trigonal indium yttrium aluminum nitride InYAl2N4 [P3m1, No. 156], +3% biaxial strain in the (0001) plane, other dimensions held by GW (G0W0@PBEsol) → calculated smallest direct gap 2.022 eV
Fe2AlGe [Fmm2], spins alternating (001) planes by r2SCAN (remark: doubtful) → spin polarisation near the Fermi level -26.90 %
rock-salt AgCl [Fm-3m] by SevenNet-0 (machine-learned potential) → bulk modulus 40 GPa; vs observed: bulk modulus 46.3 GPa (230 K, derived from single-crystal elastic constants)
rhombohedral zirconium gallium boride Zr2GaB [R-3m, No. 166], +1% biaxial strain in the (11-20) plane, other dimensions held by PBEsol → density of states within about 0.2 eV of the Fermi level 0.498 states/eV per atom, mean Fermi velocity 4.349 10⁵ m/s, energy relative to the unstrained cell 2.843 meV/atom, mean in-plane stress, positive in tension 2.592 GPa